Formula, Space group, Case, Theory, Result
Ti2Ge, P-62m, -, DFT-HSE06, electronic DOS in a window of about ±0.2 eV centered on the Fermi energy 0.435 states/eV per atom
VSnPt2Se8, C2/m, -, rVV10, lowest zone-center optical phonon frequency (negative if imaginary) 49.07 cm⁻¹
B2 NiAl, Pm-3m, "Hf substituting for Ni, 1 in 16", DFT-r2SCAN, electronic DOS in a window of about ±0.4 eV centered on the Fermi energy 0.520 states/eV per atom
ordered PdTeSe0.5S0.5, P3m1, -, HSE06+D3(BJ), electronic DOS in a window of about ±0.2 eV centered on the Fermi energy 0.298 states/eV per atom